Computed values

Within r2SCAN+rVV10 on rev-vdW-DF2 geometries, an ordered monolayer of the carboxylic acid C7H6O2 (R-COOH → RCOO* + H*, R = phenyl, H* on a surface anion) on clean monoclinic HfO2(-111) (2.29 molecules per nm², 1 per cell) (remark: this kind of calculation missed its lab check; such changes were mostly too negative) is found to have a change in work function after coating, taken as the vacuum-level step with band bending neglected of -1.89 eV. gaseous GeH2(SiH3) (name: dihydrido(silyl)germanium) was studied in binary-encounter-Bethe (BEB) theory on Hartree-Fock orbitals with an ωB97M-V threshold (remark: not checked against measurements), where its total ionization cross section at an incident electron energy of 70 eV equals 8.92 Å², its total ionization cross section at an incident electron energy of 100 eV equals 8.16 Å², its total ionization cross section at an incident electron energy of 200 eV equals 5.91 Å², its total ionization cross section at an incident electron energy of 500 eV equals 3.23 Å² and its total ionization cross section at an incident electron energy of 1000 eV equals 1.90 Å².